Calculated properties

TaNi7 (Fm-3m, No. 225) | r2SCAN (remark: doubtful: two programs disagree under PBEsol) | density of states within about 0.4 eV of the Fermi energy 0.906 states/eV per atom | spin polarization P close to the Fermi level -56.50 %
Nb3V4Sn2 (P-3m1) | PBEsol | E_form -0.1 eV atom⁻¹
ordered Sn0.1875Si0.3125Ge0.5 (I-4, No. 82), boron atom occupying a silicon lattice site (site 2 of 3), 1 of 10 replaced | r²SCAN+rVV10 | substitution energy E_sub 1.0 eV
Bi2Sb4SeTe8 (C2/m, No. 12), 2D sheet, layer number N = 1 | HSE06+D3(BJ) | E_vac − E_CBM 4.2 eV
ordered Ge3.5Si3.5C (P1, No. 1), cobalt atom occupying a silicon lattice site (site 2 of 7), 1 of 14 replaced | MS0 (remark: doubtful: it includes the strain energy of another functional's geometry) | substitution energy E_sub 1.3 eV
V5Se4 (I4/m, No. 87), ruthenium atom occupying a vanadium lattice site (12-fold site), 1 of 15 replaced | PBEsol | density of states within about 0.4 eV of the Fermi energy 0.807 states/eV per atom
FePd2Zn, thin (110)-oriented layer, ~8 Å thick, outermost Zn replaced by In | vdW-DF-cx | magnetic moment per atom 0.8 μB per atom
LaYO2Te (I4mm), (100) surface, 4.0 Å film | r2SCAN | mean nearest-neighbor separation 2.365 angstrom | slab thickness d between the centres of the outermost atoms 3.633 angstrom | minimum nearest-neighbour distance 2.108 angstrom
CoPd2 (I4/mmm, No. 139), (001) slab, 22.2 Å thin film | r2SCAN | magnetic moment per atom 0.9 μB per atom
Rb2SrSn2Se4 (C2/m, No. 12), (100) slab, 7.9 Å thin film | HSE06 | IP 5.0 eV
chalcopyrite AgAlS2, lead atom occupying an aluminum lattice site, 1 of 8 replaced | HLE17 | net spin magnetisation per cell 1.01 Bohr magnetons | maximum spin magnetic moment on a single atom 0.143 Bohr magnetons
hexagonal ZnTiO3, (10-11) slab, 8.4 Å thin film | HSE06 | calculated minimum direct energy gap 4.595 eV; vs lab value: bulk ZnTiO3 (R-3): band gap = 3.06 eV
InGaSSe, 2D sheet | HSE03 (remark: doubtful) | IP 6.5 eV
Ca2CuO3 (Immm, No. 71), aluminum atom occupying a copper lattice site, 1 of 5 replaced | PET-OMat-S (machine-learned potential) | substitution energy E_sub -3.6 eV
AgNi2AsO6 (R3, No. 146), zinc atom occupying a silver lattice site, 1 of 4 replaced | r2SCAN | lattice parameter a 4.970 angstrom | c 14.17 angstrom | doped-site bond distance d_avg, averaged over the 6 nearest neighbours 2.224 angstrom | relative change in mean atomic volume -1.548 %
HBiSe2O6 (Cmc21, No. 36), 2D sheet, layer number N = 1 | HSE06+D3(BJ) | calculated band gap 5.0 eV